DFT results

crystal; space group; method; result
Rb2NaUCl6; P2_1/c; r²SCAN+U; "4p orbital population per Rb atom (occupied states) 6.0; normalized first moment of the occupied Rb 4p projected density of states about the VBM -11.56 eV; 6d orbital population per U atom (occupied states) 1.7; 5f orbital population per U atom (occupied states) 3.2; normalized first moment of the occupied U 5f projected density of states about the VBM -0.09 eV; 3p orbital population per Cl atom (occupied states) 5.6"
Pt5GaBi; P4/mmm; r2SCAN; "6s orbital population per Bi atom (occupied states) 1.7; occupied Bi 6s band center relative to the Fermi level -11.91 eV; 6p orbital population per Bi atom (occupied states) 3.2; occupied Bi 6p band center relative to the Fermi level -4.24 eV"
C16H22N10O10; P-1; r²SCAN+rVV10; "2p orbital population per N atom (occupied states) 2.5; normalized first moment of the occupied N 2p projected density of states about the VBM -6.75 eV"
MgRuPdSn; F-43m; r2SCAN; "4d orbital population per Ru atom (occupied states) 7.9; occupied Ru 4d band center relative to the Fermi level -2.10 eV; 4d orbital population per Pd atom (occupied states) 9.4; occupied Pd 4d band center relative to the Fermi level -3.97 eV; 5s orbital population per Sn atom (occupied states) 1.3; occupied Sn 5s band center relative to the Fermi level -8.80 eV"
Ca3Ag2Zn; P4/mmm; r2SCAN; "4d orbital population per Ag atom (occupied states) 9.9; occupied Ag 4d band center relative to the Fermi level -5.01 eV; 3d orbital population per Zn atom (occupied states) 10; occupied Zn 3d band center relative to the Fermi level -7.19 eV"
La2Pd2Cu; C2/m; r2SCAN; "3d orbital population per Cu atom (occupied states) 9.7; occupied Cu 3d band center relative to the Fermi level -3.03 eV"
CdTeO4; P2/c; r2SCAN; "2p orbital population per O atom (occupied states) 5.1; normalized first moment of the occupied O 2p projected density of states about the VBM -2.62 eV"
Ce3Sn5; Cmcm; r2SCAN; "5p orbital population per Sn atom (occupied states) 2.6; occupied Sn 5p band center relative to the Fermi level -2.71 eV"
TlSr2Cu2AmO7; Pmm2; r²SCAN+U; "6d orbital population per Am atom (occupied states) 1.2; normalized first moment of the occupied Am 6d projected density of states about the VBM -4.71 eV; 5f orbital population per Am atom (occupied states) 6.2; normalized first moment of the occupied Am 5f projected density of states about the VBM -0.75 eV; 2p orbital population per O atom (occupied states) 5.1; normalized first moment of the occupied O 2p projected density of states about the VBM -3.59 eV"
RbAu4In2; I4/mcm; r2SCAN; "5p orbital population per In atom (occupied states) 2.3; occupied In 5p band center relative to the Fermi level -3.39 eV"
LaY3Se4; P6_3/mmc; r²SCAN+rVV10; "5d orbital population per La atom (occupied states) 2.2; 4f orbital population per La atom (occupied states) 0.2; occupied La 4f band center relative to the Fermi level -2.38 eV; 4d orbital population per Y atom (occupied states) 2.2; 4p orbital population per Se atom (occupied states) 4.6; occupied Se 4p band center relative to the Fermi level -5.08 eV"
Pd7GaTe2; I4/mmm; r2SCAN; "4d orbital population per Pd atom (occupied states) 9.3; occupied Pd 4d band center relative to the Fermi level -3.13 eV; 4s orbital population per Ga atom (occupied states) 1.2; occupied Ga 4s band center relative to the Fermi level -6.93 eV; 4p orbital population per Ga atom (occupied states) 2.0; occupied Ga 4p band center relative to the Fermi level -4.15 eV"
Ni5SiSb; P4/mmm; r2SCAN; "3d orbital population per Ni atom (occupied states) 8.9; occupied Ni 3d band center relative to the Fermi level -2.17 eV; 3p orbital population per Si atom (occupied states) 3.2; occupied Si 3p band center relative to the Fermi level -4.50 eV; 5s orbital population per Sb atom (occupied states) 1.6; occupied Sb 5s band center relative to the Fermi level -11.16 eV"
Ta4AuC2S; P-6m2; r2SCAN; "5d orbital population per Ta atom (occupied states) 3.9; occupied Ta 5d band center relative to the Fermi level -4.06 eV; 5d orbital population per Au atom (occupied states) 9.5; occupied Au 5d band center relative to the Fermi level -4.85 eV; 2p orbital population per C atom (occupied states) 3.3; occupied C 2p band center relative to the Fermi level -5.43 eV"
Ca3Au8Al3; C2/m; r2SCAN; "5d orbital population per Au atom (occupied states) 9.7; occupied Au 5d band center relative to the Fermi level -4.97 eV; 3p orbital population per Al atom (occupied states) 2.6; occupied Al 3p band center relative to the Fermi level -3.55 eV"
Tl3Cr2PaSe6; C2/m; r²SCAN+rVV10; "6s orbital population per Tl atom (occupied states) 1.8; occupied Tl 6s band center relative to the Fermi level -5.79 eV; 6p orbital population per Tl atom (occupied states) 1.0; 3d orbital population per Cr atom (occupied states) 4.7; occupied Cr 3d band center relative to the Fermi level -2.50 eV; 6d orbital population per Pa atom (occupied states) 2.7"
RbAsF4; P2_1; r2SCAN; "4p orbital population per Rb atom (occupied states) 6.0; normalized first moment of the occupied Rb 4p projected density of states about the VBM -7.75 eV; 4s orbital population per As atom (occupied states) 1.5; normalized first moment of the occupied As 4s projected density of states about the VBM -6.35 eV; 4p orbital population per As atom (occupied states) 1.4; normalized first moment of the occupied As 4p projected density of states about the VBM -3.92 eV"
Sr2Pt7Ga12; P-6; r2SCAN; "5d orbital population per Pt atom (occupied states) 9.0; occupied Pt 5d band center relative to the Fermi level -3.88 eV; 4s orbital population per Ga atom (occupied states) 1.1; occupied Ga 4s band center relative to the Fermi level -6.84 eV; 4p orbital population per Ga atom (occupied states) 2.2; occupied Ga 4p band center relative to the Fermi level -4.04 eV"
FeNi2PtN; P4/mmm; r2SCAN; "2p orbital population per N atom (occupied states) 4.4; occupied N 2p band center relative to the Fermi level -6.45 eV"
Ca3Ga2Ge4O14; C2; r2SCAN; "4s orbital population per Ga atom (occupied states) 0.5; normalized first moment of the occupied Ga 4s projected density of states about the VBM -5.38 eV; 4p orbital population per Ga atom (occupied states) 0.8; normalized first moment of the occupied Ga 4p projected density of states about the VBM -3.27 eV; 4s orbital population per Ge atom (occupied states) 0.6; normalized first moment of the occupied Ge 4s projected density of states about the VBM -6.98 eV"
C17H18O3S; P-1; r²SCAN+rVV10; "2p orbital population per C atom (occupied states) 2.8; normalized first moment of the occupied C 2p projected density of states about the VBM -4.64 eV; 1s orbital population per H atom (occupied states) 0.7; normalized first moment of the occupied H 1s projected density of states about the VBM -5.66 eV; 2p orbital population per O atom (occupied states) 4.5; normalized first moment of the occupied O 2p projected density of states about the VBM -3.53 eV"
La2MgGa2; P4/mbm; r2SCAN; "4p orbital population per Ga atom (occupied states) 2.4; occupied Ga 4p band center relative to the Fermi level -1.38 eV"
Yb2MgS4; Fd-3m; r2SCAN; "5d orbital population per Yb atom (occupied states) 1.9; 4f orbital population per Yb atom (occupied states) 13.2; normalized first moment of the occupied Yb 4f projected density of states about the VBM -1.55 eV; 3p orbital population per S atom (occupied states) 4.8; normalized first moment of the occupied S 3p projected density of states about the VBM -1.74 eV"
Ba3MnU2S9; P-3m1; r²SCAN+rVV10; "5p orbital population per Ba atom (occupied states) 6.0; normalized first moment of the occupied Ba 5p projected density of states about the VBM -13.16 eV; 3d orbital population per Mn atom (occupied states) 5.3; normalized first moment of the occupied Mn 3d projected density of states about the VBM -2.70 eV; 6d orbital population per U atom (occupied states) 2.9; 5f orbital population per U atom (occupied states) 2.9"